First-principles data

CoNi₂Si [P4/mmm] by DFT (r2SCAN) → unsigned quadrupole coupling constant (QCC) of Co 40.0 MHz, highest nuclear quadrupole resonance frequency of cobalt 8.57 MHz, EFG tensor eigenvalue Vzz for Si 0.53 ×10²¹ V/m², EFG asymmetry (Si) 0.00
Co₂La₃ [R3̄c] by DFT (r2SCAN) → unsigned quadrupole coupling constant (QCC) of Co 38.6 MHz, highest nuclear quadrupole resonance frequency of cobalt 8.27 MHz
In₂La₈Zn [C2/m] by DFT (r2SCAN) → unsigned quadrupole coupling constant (QCC) of In 107 MHz, highest nuclear quadrupole resonance frequency of indium 17.1 MHz
Sc2Cu3Ga [R-3m] by DFT (r2SCAN) → unsigned quadrupole coupling constant (QCC) of Cu 7.76 MHz, highest nuclear quadrupole resonance frequency of copper 4.15 MHz, EFG tensor eigenvalue Vzz for Ga 2.31 ×10²¹ V/m², EFG asymmetry (Ga) 0.00, unsigned quadrupole coupling constant (QCC) of Ga 9.55 MHz, highest nuclear quadrupole resonance frequency of gallium 4.78 MHz
B₂NiTa₂ [Immm] by DFT (r2SCAN) → unsigned quadrupole coupling constant (QCC) of Ni 14.2 MHz, highest nuclear quadrupole resonance frequency of nickel 7.67 MHz, EFG tensor eigenvalue Vzz for B 0.53 ×10²¹ V/m², EFG asymmetry (B) 0.17, unsigned quadrupole coupling constant (QCC) of B 0.523 MHz, highest nuclear quadrupole resonance frequency of boron 0.263 MHz
Hf₂TiZn₃ [P4/mmm] by DFT (r2SCAN) → unsigned quadrupole coupling constant (QCC) of Ti 1.93 MHz, highest nuclear quadrupole resonance frequency of titanium 0.414 MHz
C₃₄H₃₂N₂S₂ [P1̄] by r2SCAN+rVV10 → unsigned quadrupole coupling constant (QCC) of S 30.9 MHz, highest nuclear quadrupole resonance frequency of sulfur 17.5 MHz
HfNbAs [Pnma] by DFT (r2SCAN) → unsigned quadrupole coupling constant (QCC) of Nb 41.3 MHz, highest nuclear quadrupole resonance frequency of niobium 6.79 MHz, EFG tensor eigenvalue Vzz for As 5.91 ×10²¹ V/m², EFG asymmetry (As) 0.02, unsigned quadrupole coupling constant (QCC) of As 44.5 MHz, highest nuclear quadrupole resonance frequency of arsenic 22.2 MHz
BaPd [Pnma] by DFT (r2SCAN) → unsigned quadrupole coupling constant (QCC) of Pd 115 MHz, highest nuclear quadrupole resonance frequency of palladium 33.1 MHz
SrTiPd6 [P4/mmm] by DFT (r2SCAN) → unsigned quadrupole coupling constant (QCC) of Ti 1.42 MHz, highest nuclear quadrupole resonance frequency of titanium 0.305 MHz
Cu₆S₈TaV [P4̄m2] by DFT (r2SCAN) → unsigned quadrupole coupling constant (QCC) of V 0.460 MHz, highest nuclear quadrupole resonance frequency of vanadium 0.098 MHz
La3Zn3Ge2SbO14 [P321] by DFT (r2SCAN) → unsigned quadrupole coupling constant (QCC) of Zn 20.6 MHz, highest nuclear quadrupole resonance frequency of zinc 6.11 MHz, EFG tensor eigenvalue Vzz for Ge -4.25 ×10²¹ V/m², EFG asymmetry (Ge) 0.00, unsigned quadrupole coupling constant (QCC) of Ge 20.1 MHz, highest nuclear quadrupole resonance frequency of germanium 3.36 MHz
AuCs₂CuH₆ [I4/mmm] by DFT (r2SCAN) → unsigned quadrupole coupling constant (QCC) of Cu 88.1 MHz, highest nuclear quadrupole resonance frequency of copper 44.1 MHz
Ca5Pd2Ga [I4/mcm] by DFT (r2SCAN) → unsigned quadrupole coupling constant (QCC) of Ga 2.83 MHz, highest nuclear quadrupole resonance frequency of gallium 1.41 MHz
Li4CaBi2 [R-3m] by DFT (r2SCAN) → unsigned quadrupole coupling constant (QCC) of Bi 73.6 MHz, highest nuclear quadrupole resonance frequency of bismuth 12.3 MHz
GaMoZr₂ [P4/mmm] by DFT (r2SCAN) → unsigned quadrupole coupling constant (QCC) of Mo 1.66 MHz, highest nuclear quadrupole resonance frequency of molybdenum 0.497 MHz, EFG tensor eigenvalue Vzz for Ga 0.51 ×10²¹ V/m², EFG asymmetry (Ga) 0.00, unsigned quadrupole coupling constant (QCC) of Ga 2.13 MHz, highest nuclear quadrupole resonance frequency of gallium 1.06 MHz